Mn2Se3 (space group P21/m); MACE-MPA-0 (machine-learned potential); bulk modulus 36 GPa
Cs2SiH6 (space group Fm-3m, cubic); r²SCAN; bulk modulus 18 GPa
MgCdHg2S4 (space group R3m); PET-MAD-S 1.6+D3(BJ) (machine-learned potential); bulk modulus 59 GPa
Mo4IrRhNi2 (space group P4/mmm); r²SCAN; bulk modulus 282 GPa
cadmium(II) sulfide (CdS) (space group P4_2/mnm, tetragonal); PBEsol; bulk modulus 56 GPa [expt.: CdS (hexagonal, P63mc): bulk modulus = 59 GPa (293 K, polycrystal average from single-crystal data)]
NbV4Pd5 (space group P4/mmm, tetragonal); PET-OMat-S (machine-learned potential); bulk modulus 185 GPa
Ba4SbTe2I (space group I4/mmm, tetragonal); vdW-DF-cx; bulk modulus 31 GPa
V2CoNi2Si4 (space group P3m1, trigonal); PET-OMat-S (machine-learned potential); bulk modulus 156 GPa
BaYMn4P4 (space group P4/mmm, tetragonal); r²SCAN (remark: doubtful); bulk modulus 102 GPa
FeCoPd5 (space group R3m, rhombohedral); EAM (force field); bulk modulus 191 GPa
CrTi3C2N2 (space group P3m1, trigonal); MACE-MPA-0 (machine-learned potential); bulk modulus 263 GPa
RbCaSbBr6 (space group P312, trigonal); PET-MAD-S 1.6 (machine-learned potential); bulk modulus 11 GPa